compound & symmetry & system & functional & total magnetic moment difference (cell with one vacancy minus perfect cell) [μ_B] \\
\hline
Ba$_2$Zr$_2$O$_5$ & P4/mmm & V$_{\mathrm{O}}^{×}$ & DFT (r2SCAN) & 0.00 \\
Ba2Sr2GeTe2 & Fdd2 & neutral Te vacancy & r2SCAN+rVV10 & 0.00 \\
PaNF & R$\bar{3}$m & V$_{\mathrm{N}}^{×}$ & DFT (r2SCAN) & 1 \\
Co3Ni4ZnGa4 & P-3m1 & neutral Co vacancy & DFT (r2SCAN) & 1.66 \\
Fe$_{35}$Ga$_2$Al$_7$Si$_{26}$ & R$\bar{3}$ & V$_{\mathrm{Fe}}^{×}$ & DFT (r2SCAN) & 0.00 \\
Li$_6$UHf$_2$N$_6$ & P$\bar{3}$1m & V$_{\mathrm{N}}^{×}$ & DFT (r2SCAN) & 0.87 \\
Hf$_3$GaN & Cmcm & V$_{\mathrm{N}}^{×}$ & DFT (r2SCAN) & 0.00 \\
Ba$_2$RuTaO$_6$ & Fm$\bar{3}$m & V$_{\mathrm{O}}^{×}$ & DFT (r2SCAN) & 0.00 \\
ammonium beryllium borate fluoride (NH$_4$Be$_2$(BO$_3$)F$_2$) & R3 & V$_{\mathrm{B}}^{×}$ & r2SCAN+rVV10 & 1 \\
stannite Ag$_2$CdGeSe$_4$ & - & V$_{\mathrm{Ge}}^{×}$ & r2SCAN+rVV10 & 1.99 \\
CaPb2MgO6 & R3 & neutral Mg vacancy & DFT (r2SCAN) & 0.00 \\
Yb$_2$ScTaO$_6$ & P2$_1$/c & V$_{\mathrm{O}}^{×}$ & DFT (r2SCAN) & 0.00 \\
TlCu$_4$S$_3$ & P4/mmm & V$_{\mathrm{Cu}}^{×}$ & DFT (r2SCAN) & 0.00 \\
Lu$_2$ZnSe$_4$ & P6$_3$mc & V$_{\mathrm{Se}}^{×}$ & DFT (r2SCAN) & 0.00 \\
BaSb$_2$Te$_4$ & Cmcm & V$_{\mathrm{Sb}}^{×}$ & r2SCAN+rVV10 & 0.00 \\
Ba2LuNbO6 & Fm-3m & neutral O vacancy & DFT-LDA & 1.04 \\